{"formula": "the aqueous cleavage of the Si-H bond of Si(SiH3)3-H (a cluster model of silicon) by F⁻", "case": "1 further explicit water, etchant at 1 mol/L, associative path", "xc": "ωB97M-V/C-PCM//B3LYP-D4", "remark": "this method missed its lab check; with so few waters the barrier may be far off", "Gibbs energy barrier at 25 °C (largest rise from the reactants or any minimum reached first) [kJ/mol]": 91.3, "log10 of the Eyring rate per bond in s⁻¹ (25 °C, 1 mol/L of etchant)": -3.2}
{"formula": "Si–Si oxidation in SiF3–SiH2SiH3 (Si cluster model) by CH3COOOH(aq)", "case": "stepwise oxidation mechanism, 3 additional explicit waters, etchant concentration 1 mol/L", "xc": "LC-ωPBE-D3(BJ)/SMD//B3LYP-D4", "remark": "this method missed its lab check", "Gibbs energy barrier at 25 °C (largest rise from the reactants or any minimum reached first) [kJ/mol]": 63.0, "log10 of the Eyring rate per bond in s⁻¹ (25 °C, 1 mol/L of etchant)": 1.8}
{"formula": "the aqueous cleavage of the Si-O bond of SiF3-OSiF3 (a cluster model of SiO2) by water (helped by H3PO4)", "case": "3 further explicit waters, etchant at 1 mol/L, an alternative to the lowest path found, associative path", "xc": "LC-ωPBE-D3(BJ)/SMD//B3LYP-D4", "remark": "this method missed its lab check; rough, as a constrained structure stands in for a saddle; the vibrations don't confirm a saddle", "Gibbs energy barrier at 25 °C (largest rise from the reactants or any minimum reached first) [kJ/mol]": 34.6}
{"formula": "aqueous oxidation of the Si-Si bond of Si(BH3⁻)(SiH3)(OH)-SiH3 (a cluster model of silicon with boron) by H2O2", "case": "3 further explicit waters, etchant at 1 mol/L, a second alternative to the lowest path found, multistep oxidation", "xc": "ωB97M-V/SMD//B3LYP-D4", "remark": "this method missed its lab check; rough, as a constrained structure stands in for a saddle", "Gibbs energy barrier at 25 °C (largest rise from the reactants or any minimum reached first) [kJ/mol]": 133.7}
{"formula": "the aqueous cleavage of the In-P bond of In(OH)2(H2O)-PH2 (a cluster model of InP) by HF", "case": "4 further explicit waters, etchant at 1 mol/L, an alternative to the lowest path found, a path on which the metal first binds the new group", "xc": "PBE0-D3(BJ)/SMD//B3LYP-D4", "remark": "this method missed its lab check; the metal has fewer neighbors than in many solids, so may react far more easily than its film; the metal may hold too few waters; ωB97M-V's barriers on metals are below measured ones", "Gibbs energy barrier at 25 °C (largest rise from the reactants or any minimum reached first) [kJ/mol]": 82.8}
{"formula": "the aqueous cleavage of the Si-P bond of Si(OH)3-PH2 (a cluster model of phosphorus-doped silicon) by F⁻", "case": "3 further explicit waters, etchant at 1 mol/L, associative path", "xc": "ωB97M-V/C-PCM//B3LYP-D4", "remark": "this method missed its lab check", "Gibbs energy barrier at 25 °C (largest rise from the reactants or any minimum reached first) [kJ/mol]": 35.1, "log10 of the Eyring rate per bond in s⁻¹ (25 °C, 1 mol/L of etchant)": 6.6}
{"formula": "aqueous-phase oxidation of AlCl2(H2O)-SbH2 (a model cluster for AlSb) with Br2 at the Al-Sb bond", "case": "etchant conc. 1 M, single-step oxidation, 3 added explicit H₂O", "xc": "PBE0-D3(BJ)/SMD//B3LYP-D4", "remark": "this method missed its lab check; rough, as its top isn't a saddle; the metal has fewer neighbors than in many solids, so may react far more easily than its film; the metal may hold too few waters; ωB97M-V's barriers on metals are below measured ones", "Gibbs energy barrier at 25 °C (largest rise from the reactants or any minimum reached first) [kJ/mol]": 21.8, "log10 of the Eyring rate per bond in s⁻¹ (25 °C, 1 mol/L of etchant)": 9.0}
{"formula": "cleavage by HF in water of the Si-O bond linking Si(CH2Cl)(CH3)2 and OSiH3 in a cluster model of a silylated oxide or low-k film", "case": "1 M etchant, 3 more waters treated explicitly, associative channel", "xc": "PBE0-D3(BJ)/SMD//B3LYP-D4", "remark": "this method missed its lab check", "Gibbs energy barrier at 25 °C (largest rise from the reactants or any minimum reached first) [kJ/mol]": 105.4, "log10 of the Eyring rate per bond in s⁻¹ (25 °C, 1 mol/L of etchant)": -5.7}
{"formula": "Si(CH3)(OH)2–CH3 + H3O⁺(aq) (Si–C acid hydrolysis, low-k OSG cluster model)", "case": "3 additional explicit water molecules, 1 M etchant, direct pathway without an adduct, not the lowest path found", "xc": "ωB97M-V/C-PCM//B3LYP-D4", "remark": "this method missed its lab check; probably too high, as the hydronium must stay beside the bond", "Gibbs energy barrier at 25 °C (largest rise from the reactants or any minimum reached first) [kJ/mol]": 173.0}
{"formula": "wet-etch step in which water cleaves the Sn-O bond of SnF3-OSi(OH)3 (cluster model of Sn silicate)", "case": "hydrolysis in pure water, 3 additional explicit water molecules", "xc": "ωB97M-V/SMD//B3LYP-D4", "remark": "this method missed its lab check; the metal has fewer neighbors than in many solids, so may react far more easily than its film; the metal may hold too few waters; ωB97M-V's barriers on metals are below measured ones; forms with a further bridge, which can be much lower, were left out", "Gibbs energy barrier at 25 °C (largest rise from the reactants or any minimum reached first) [kJ/mol]": 61.3, "log10 of the Eyring rate per bond in s⁻¹ (25 °C, in pure water)": 2.1}
{"formula": "aqueous reaction of water with the SiO2 model cluster Si(OH)F2-OSiH3 that breaks the Si–O bond", "case": "microsolvated by 2 additional waters, in pure water, associative channel", "xc": "LC-ωPBE-D3(BJ)/SMD//B3LYP-D4", "remark": "this method missed its lab check", "Gibbs energy barrier at 25 °C (largest rise from the reactants or any minimum reached first) [kJ/mol]": 56.2, "log10 of the Eyring rate per bond in s⁻¹ (25 °C, in pure water)": 2.9}
{"formula": "the aqueous cleavage of the Si-N bond of Si(NH2)2(OH)-NH2 (a cluster model of silicon nitride) by two HF", "case": "3 further explicit waters, etchant at 1 mol/L, its parts already together, associative path", "xc": "r2SCAN-D4/SMD//B3LYP-D4", "remark": "this method missed its lab check; ωB97M-V's Si-N barriers are far below those from measured etch rates", "Gibbs energy barrier at 25 °C (largest rise from the reactants or any minimum reached first) [kJ/mol]": 46.2, "log10 of the Eyring rate per bond in s⁻¹ (25 °C, 1 mol/L of preassociated etchant)": 4.7}